a (112)-oriented NbCo2B4 surface (Immm) (NM calculation) was studied in r²SCAN, where its WF equals 4.8 eV.
Within r²SCAN, a (0001)-oriented Li2HfN2 surface (P-3m1) is found to have an E_vac − E_VBM of 2.3 eV.
Within HSEsol, Y3Cu4W8O28(AsO4) (C2) is found to have a net spin moment of 0.0 Bohr magnetons per atom.
Within r2SCAN+rVV10, a (011)-oriented ZnAu2F8 surface (P2_1/c) is found to have a surface energy per unit area of 0.4 J/m².